Calculated properties

* amorphous InGaZnO4, Ga atom (neighbours O at 1.88, 1.91 and 1.96 Å; H at 1.67 and 1.77 Å; nearest metal Zn at 3.04 Å; 1.67 Å from the defect) at an O vacancy holding two H (charge 0; as two H on metals; the missing O was bonded to 3 In and 1 Ga; nearest metals Ga at 1.7 Å, In at 2.1 Å, In at 2.3 Å, In at 2.6 Å and Zn at 3.4 Å): r2SCAN ΔSCF (remark: not checked against measurements; a learned potential made the glass) Ga 2p binding energy relative to the average for gallium in the defect-free film 0.27 eV